Calculated properties

Compound  Space group  Case  Functional  Workfunction [eV]  experimental value
FeRh5Ga4  P4/mmm  (102) slab  DFT-r2SCAN  4.2  -
Y2Pt4Ga3  Cmce  (150) surface  DFT-r2SCAN  3.9  -
Ba3ZnAl4  Pmmn  (010) slab  DFT-r2SCAN  1.6  -
Ti5N2  C2/c  (11-1) slab  DFT-r2SCAN  3.4  -
Cu2FeSn3S8  R-3m  (10-11) slab, nonmagnetic calculation  r²SCAN+rVV10  5.2  -
ScZr2Sb  P42/mmc  (112) slab  DFT-PBEsol  3.5  -
CaCu5  P6/mmm  (11-20) slab  DFT-r2SCAN  3.9  -
LaMn2Ge2  I4/mmm  (112) slab  DFT-r2SCAN  4.0  -
Ti5As3  Pnma  (021) slab  DFT-r2SCAN  4.0  -
Ti3Si  P42/n  (100) surface  DFT-r2SCAN  3.9  -
Lu2Se  P63/mmc  (10-10) surface  DFT-r2SCAN  3.7  -
La2MgAl3  R-3m  (0001) surface  r²SCAN+rVV10  3.0  -
Ta3Al  Pm-3n  (211) slab  DFT-r2SCAN  4.0  -
L12 LaPd3  Pm-3m  (221) surface  DFT-r2SCAN  3.5  -
B27-TiB  -  (301) slab  DFT-r2SCAN  4.1  -
Gd2PdAl3  P21/m  (10-1) slab  DFT-r2SCAN  3.2  -
Mg4In2N  I41/amd  (100) slab  DFT-r2SCAN  3.8  -
YB4  P4/mbm  (201) slab  r²SCAN+rVV10  3.7  YB4 (phase not stated): work function = 3.45 eV (1890 K, effective work function, approximate, thermionic emission)
CeZrIn6  P4/mmm  (113) slab  DFT-PBEsol  3.8  -
CsCl-type ScCu  -  (211) slab  DFT-r2SCAN  3.3  -
La5Ge6  Cmmm  (111) slab  DFT-r2SCAN  3.2  -
Cu3Au-type HfIr3  -  (211) slab  DFT-r2SCAN  4.5  -
YIn2Se4  R-3m  (0001) slab  rev-vdW-DF2  4.4  -
A15 Mo3Ir  -  (111) slab  DFT-r2SCAN  4.3  -